Simulation summary

With HSE, we obtain for monoclinic LuNbS2O2 in C2 a calculated energy gap of 1.57 eV.

Calculations on cubic ScPdCdZn in F-43m with r²SCAN yield a calculated density of 7.908 g/cm³, a mean distance to the closest neighbouring atom of 2.821 Å, a lattice constant a of 6.515 Å and an avg. NN distance at the Cd site (8 neighbors) of 2.821 Å.